Calculated properties

crystal; space group; system; theory; remark; result
L1₂-ordered Pd3Ag; -; -2.25% (001) biaxial strain; HSE06; -; "electronic DOS in a window of about ±0.2 eV centered on the Fermi energy 0.733 states/eV per atom; direction-averaged in-plane stress σ_ip (positive for tension) -3.419 GPa"
tetragonal BaPdSnSi2; I4mm, #107; in the unit cell of BaPdGeSi2; WC; -; electronic DOS in a window of about ±0.2 eV centered on the Fermi energy 0.324 states/eV per atom
Ni3In2Se2 shandite; -; -0.75% (11-20) biaxial strain; r²SCAN+rVV10; -; "electronic DOS in a window of about ±0.2 eV centered on the Fermi energy 0.496 states/eV per atom; E_strained − E_unstrained 0.896 meV/atom; direction-averaged in-plane stress σ_ip (positive for tension) -1.136 GPa"
Cr4N; Cmmm; at 5 GPa; WC; -; electronic DOS in a window of about ±0.2 eV centered on the Fermi energy 1.034 states/eV per atom
orthorhombic niobium disilicide (NbSi2); Cmcm, #63; -; r²SCAN+D3(BJ); -; electronic DOS in a window of about ±0.2 eV centered on the Fermi energy 0.374 states/eV per atom
orthorhombic SrPtZn2Ga; Imm2, #44; -; r²SCAN+SOC; -; electronic DOS in a window of about ±0.2 eV centered on the Fermi energy 0.424 states/eV per atom
tetragonal SrCd2Si2; I4/mmm, #139; -; PBEsol+D3; -; electronic DOS in a window of about ±0.2 eV centered on the Fermi energy 0.285 states/eV per atom
hcp Cd; P63/mmc; -2.25% uniaxial strain along [11-20]; rSCAN; -; "electronic DOS in a window of about ±0.2 eV centered on the Fermi energy 0.227 states/eV per atom; longitudinal stress in uniaxial tension (+) or compression (−) -0.257 GPa"
cubic BeAlB; F-43m, #216; -; r2SCAN; -; electronic DOS in a window of about ±0.2 eV centered on the Fermi energy 0.017 states/eV per atom
trigonal MoReS3Se; P3m1, #156; -; r²SCAN+D3(BJ); -; electronic DOS in a window of about ±0.2 eV centered on the Fermi energy 0.473 states/eV per atom
hexagonal HfTa2; P-6m2, #187; in the unit cell of HfZr2; LDA; -; "electronic DOS in a window of about ±0.2 eV centered on the Fermi energy 1.310 states/eV per atom; Fermi-surface average of v_F 3.203 10⁵ m/s"
rhombohedral ordered Sn0.25Ge0.75; R3m, #160; +1% (0001) biaxial strain; r2SCAN; -; "electronic DOS in a window of about ±0.2 eV centered on the Fermi energy 0.045 states/eV per atom; E_strained − E_unstrained 2.205 meV/atom; direction-averaged in-plane stress σ_ip (positive for tension) 1.350 GPa"
Ag2Cu3Al2; C2/m; -2% uniaxial strain along [001]; HSE06; -; "electronic DOS in a window of about ±0.2 eV centered on the Fermi energy 0.238 states/eV per atom; E_strained − E_unstrained 1.639 meV/atom; longitudinal stress in uniaxial tension (+) or compression (−) -1.581 GPa"
orthorhombic La2YTi; Pmmm, #47; in the unit cell of La2YSc; PBEsol; doubtful: it relaxed to a cell whose proportions differ from the given one's by over 8%; "electronic DOS in a window of about ±0.2 eV centered on the Fermi energy 1.513 states/eV per atom; Fermi-surface average of v_F 2.391 10⁵ m/s; ħω_p (directional average) 3.390 eV; direction-averaged ρλ 14.14 10⁻¹⁶ Ω m²"
tetragonal ZrCuGeSi; P4/nmm, #129; -; r²SCAN+SOC; -; electronic DOS in a window of about ±0.2 eV centered on the Fermi energy 0.387 states/eV per atom
tetragonal CoAg2SnSe4; I-4, #82; -; PBEsol; not the ground state; "electronic DOS in a window of about ±0.2 eV centered on the Fermi energy 0.386 states/eV per atom; spin polarization near the Fermi level -46.73 %; largest local magnetic moment (spin contribution) 1.946 Bohr magnetons"
NiGe; Pmmn; -; LDA; -; "electronic DOS in a window of about ±0.2 eV centered on the Fermi energy 0.309 states/eV per atom; Fermi-surface average of v_F 6.031 10⁵ m/s"
orthorhombic InB2As3; Imm2, #44; in the unit cell of GaB2As3; PBEsol; -; electronic DOS in a window of about ±0.2 eV centered on the Fermi energy 0.051 states/eV per atom
hexagonal Ni2Cu3Al3; P-62m, #189; -; HSE12s; -; electronic DOS in a window of about ±0.2 eV centered on the Fermi energy 0.217 states/eV per atom
trigonal RuNi; P3m1, #156; -; HSE06; -; electronic DOS in a window of about ±0.2 eV centered on the Fermi energy 0.872 states/eV per atom
CaCu2AgZn2; P-3m1; -; r2SCAN; -; electronic DOS in a window of about ±0.2 eV centered on the Fermi energy 0.375 states/eV per atom
trigonal PdAuAgIn2; P3m1, #156; -; LDA; -; electronic DOS in a window of about ±0.2 eV centered on the Fermi energy 0.375 states/eV per atom
CaNiO2; Cmcm; -; LDA; -; "electronic DOS in a window of about ±0.2 eV centered on the Fermi energy 0.444 states/eV per atom; spin polarization near the Fermi level -29.11 %; largest local magnetic moment (spin contribution) 0.328 Bohr magnetons"
tetragonal TiAgCu; I4mm, #107; -; AM05; -; "electronic DOS in a window of about ±0.2 eV centered on the Fermi energy 0.763 states/eV per atom; Fermi-surface average of v_F 1.673 10⁵ m/s; largest local magnetic moment (spin contribution) 0.028 Bohr magnetons"
tetragonal Sc3Pd2Pt; P4/mmm, #123; -; PBEsol; -; "electronic DOS in a window of about ±0.2 eV centered on the Fermi energy 0.631 states/eV per atom; ħω_p (directional average) 6.409 eV; Drude ħω_p (ab-plane component) 6.421 eV; Drude plasma energy ħω_p along the c axis 6.385 eV; direction-averaged ρλ 8.039 10⁻¹⁶ Ω m²; ρλ figure of merit for basal-plane transport 7.956 10⁻¹⁶ Ω m²"
tetragonal Pd8Te; I4/mmm, #139; uniaxial [001] strain of -1%; optB88-vdW; -; electronic DOS in a window of about ±0.2 eV centered on the Fermi energy 1.052 states/eV per atom
hexagonal Zr5Zn; P-62m, #189; sheared by +1.5% between the [1-100] and [11-20] axes; PBEsol; -; "electronic DOS in a window of about ±0.2 eV centered on the Fermi energy 0.973 states/eV per atom; E_strained − E_unstrained 0.686 meV/atom; shear stress τ 0.682 GPa"
ZrTaSi; Imma; -; LDA; -; electronic DOS in a window of about ±0.2 eV centered on the Fermi energy 0.701 states/eV per atom
orthorhombic SnCu; Cmcm, #63; -; LDA; -; "electronic DOS in a window of about ±0.2 eV centered on the Fermi energy 0.344 states/eV per atom; Fermi-surface average of v_F 10.86 10⁵ m/s"
cubic ZrPtPdMg; F-43m, #216; -; PBEsol; -; "electronic DOS in a window of about ±0.2 eV centered on the Fermi energy 0.621 states/eV per atom; Fermi-surface average of v_F 5.398 10⁵ m/s; Voigt–Reuss–Hill shear modulus 38.92 GPa; modulus of elasticity (Hill average) 107.5 GPa; single-crystal elastic constant C11 177.6 GPa; single-crystal elastic constant C12 136.9 GPa"
tetragonal ZrCuAg; P4/nmm, #129; in the unit cell of ZrPdAg; r²SCAN+SOC; -; electronic DOS in a window of about ±0.2 eV centered on the Fermi energy 0.502 states/eV per atom
Sc6O; P-31m; at 2 GPa; LDA; -; electronic DOS in a window of about ±0.2 eV centered on the Fermi energy 1.401 states/eV per atom